Calculated properties

Crystal & Space group & System & Functional & Theoretical bandgap energy [eV] \\
\hline
NiPdTe$_4$ & P2/m, no. 10 & +6.75% shear strain between [001] and [010] & HSE06+D3(BJ) & 0.00 \\
Nb$_2$Hf$_2$CN$_3$ & Pmm2, no. 25 & - & rVV10 & 0.00 \\